First-principles data

At the GGA-PBEsol level, Cu diffusion along the (20$\bar{2}$1)[1$\bar{2}$10] symmetric tilt grain boundary in hcp Ru (remark: the same calculation in r2SCAN missed its lab check) shows an energy barrier for migration along [1$\bar{2}$10] of the pair formed by Cu on a Ru site and a Ru vacancy of 1.34 eV and an energy barrier for migration along [10$\bar{1}$$\bar{4}$] of the pair formed by Cu on a Ru site and a Ru vacancy of 2.73 eV.